Computed values

threefold-coordinated Si with two C and one N neighbours and an unpaired dangling bond, near the nitrided SiO2/4H-SiC(11-20) interface, 0.6 Å into the 4H-SiC from interface 1, total charge 0, reaction: Si• + HF → Si-F + H; HISS (remark: one path at one site in one model; not checked against measurements); energy of the reaction-path starting point relative to the neutral dangling bond and HF at infinite separation: 0.07 eV; transition-state energy relative to the isolated neutral dangling bond and gas-phase HF: 1.00 eV; ΔE(∞), reactants and products each at infinite separation: -0.77 eV
silicon dangling bond back-bonded to three oxygen atoms near the interface of SiO2 with Si(110), 4.3 Å into the amorphous SiO2 from interface 2, total charge 0, reaction: Si• + HF → Si-F + H; LC-ωPBE (remark: one path at one site in one model; the released atom ends up bonded, not free; may include a change elsewhere in the stack; the reactants have a lower arrangement; not checked against measurements); energy of the reaction-path starting point relative to the neutral dangling bond and HF at infinite separation: 0.25 eV
Si DB backed by three Si atoms near the Si(001)/Si2N2O interface, 1.0 Å into the Si from interface 2, total charge 0, reaction: Si• + HF → Si-F + H; r2SCAN meta-GGA (remark: one path at one site in one model; the released atom ends up bonded, not free; not checked against measurements); energy of the reaction-path starting point relative to the neutral dangling bond and HF at infinite separation: 0.31 eV; final-state energy on the reaction path, measured from the unreacted neutral dangling bond and isolated HF: -0.28 eV; ΔE(∞), reactants and products each at infinite separation: 0.50 eV
Si dangling bond (Si₂Ge back-bonds) near the interface of SiO2 with Si0.5Ge0.5(001) strained to the Si lattice, 0.8 Å into the Si0.5Ge0.5 from interface 2, total charge 0, reaction: Si• + HF → Si-F + H; r2SCAN+rVV10 (remark: one path at one site in one model; the released atom ends up bonded, not free; not checked against measurements); energy of the reaction-path starting point relative to the neutral dangling bond and HF at infinite separation: -0.27 eV; transition-state energy relative to the isolated neutral dangling bond and gas-phase HF: 0.95 eV; final-state energy on the reaction path, measured from the unreacted neutral dangling bond and isolated HF: -1.13 eV; ΔE(∞), reactants and products each at infinite separation: 0.25 eV
a Ga dangling bond (backed by three As) near the interface of HfO2 on GaAs(110), 1.0 Å into the GaAs from interface 2, the lower (110) face of GaAs against HfO2, total charge 0, reaction: Ga• + HF → Ga-F + H; LC-ωPBE (remark: one path at one site in one model; the released atom ends up bonded, not free; not checked against measurements); energy of the reaction-path starting point relative to the neutral dangling bond and HF at infinite separation: 0.27 eV; final-state energy on the reaction path, measured from the unreacted neutral dangling bond and isolated HF: -0.97 eV; ΔE(∞), reactants and products each at infinite separation: 0.28 eV